Crystal  Case  Functional  Remark  Lowest-energy charge state with the Fermi level at the valence-band maximum of monoclinic HfO$_{2}$ [e]  Stable charge state at E$_{F}$ = E$_{CBM}$ of monoclinic HfO$_{2}$ [e]
interstitial H near the interface of monoclinic HfO2(001) on amorphous SiO2  1.5 Å into the amorphous SiO2 from interface 1, bonded to 1 O at charge +1, bonded to 1 Hf + 1 Si at charge -1  r²SCAN  one site in one model; shallow levels aren't counted  1  -1